Computed values

With LDA, we obtain for Se3S5 (P1, No. 1) an effective mass of electrons of 0.55 m_0.
Calculations on Mg2GeSiAs4 (I-4, No. 82) with HSE06 (remark: doubtful) yield an effective mass of electrons of 0.56 m_0.
Calculations on a 2D form of Ga2TeS (P-3m1, No. 164) (1 layer) with LDA yield an effective mass of electrons of 0.19 m_0.
With PBEsol, we obtain for HgTe (C2, No. 5) an effective mass of electrons of 0.54 m_0. Experiment gives HgTe (zincblende) an electron mass of 0.03 m_e (density-of-states).
With vdW-DF2, we obtain for CdCuCsSeS (C2/m, No. 12) an effective mass of electrons of 0.30 m_0.
With LDA, we obtain for LaBrI2 (Cmcm) an effective mass of electrons of 2.48 m_0.
With BLYP+D3(BJ), we obtain for Bi8S9O3 (P1, No. 1) an effective mass of electrons of 0.50 m_0.
With AM05, we obtain for SnCs2Br4I2 (I4/mmm, No. 139) an effective mass of electrons of 0.39 m_0.
Calculations on ThSrBr6 (Pmma, No. 51) with rVV10 (remark: doubtful) yield an effective mass of electrons of 5.68 m_0.
Calculations on BaSbO3 (C2/m, No. 12) with OFR2 (remark: doubtful) yield an effective mass of electrons of 0.27 m_0.
Calculations on SnHf2N4 (Cmcm, No. 63) with mTASK yield an effective mass of electrons of 0.67 m_0.
With r²SCAN+rVV10, we obtain for a 2D form of ZrSSe (P2/m, No. 10) (3 layers) an effective mass of electrons of 0.43 m_0.
Calculations on Y4Se3STe2 (C2, No. 5) with LAK yield an effective mass of electrons of 0.42 m_0.
With GAM, we obtain for InSbSe (Pm, No. 6) an effective mass of electrons of 0.36 m_0.
Calculations on LiCs2Sb (Cmcm, No. 63) with rMGGAC yield an effective mass of electrons of 0.38 m_0.
Calculations on a sheet of BSe (Fmm2) (1 layer) with revTPSS (remark: doubtful) yield an effective mass of electrons of 0.26 m_0.
Calculations on LaAuS2 (Pmma) with r²SCAN (remark: doubtful: the gap is so narrow that the bands may be inverted) yield an effective mass of electrons of 0.50 m_0.
Calculations on CdCs2GeTe4 (I-42m, No. 121) with HSE06 yield an effective mass of electrons of 0.44 m_0.
With OFR2, we obtain for Bi3InSSeTe4 (Cm, No. 8) an effective mass of electrons of 0.27 m_0.
Calculations on NbSe2Cl2 (P-1, No. 2) with r²SCAN+D3(BJ)-ATM (remark: doubtful) yield an effective mass of electrons of 1.26 m_0.
Calculations on ZnCd3S3Se (Cm, No. 8) with r²SCAN yield an effective mass of electrons of 0.15 m_0.
Calculations on HgNO3I (Pnma, No. 62) with rVV10 yield an effective mass of electrons of 0.70 m_0.
With r²SCAN, we obtain for SnGe4S2Te3 (R3m) an effective mass of electrons of 0.25 m_0.
With rev-vdW-DF2, we obtain for a 2D form of ZrHf2S3Se3 (P31m, No. 157) (3 layers) an effective mass of electrons of 0.42 m_0.